L10 FeNi in P4/mmm
functional: DFT (PBE)
remark: doubtful: it includes the strain energy of another functional's geometry
energy relative to the CsCl type structure: -149.2 meV/atom

rhombohedral FePt in R-3m
functional: LDA (VWN)
remark: doubtful: it includes the strain energy of another functional's geometry
energy relative to the CsCl type structure: -99.60 meV/atom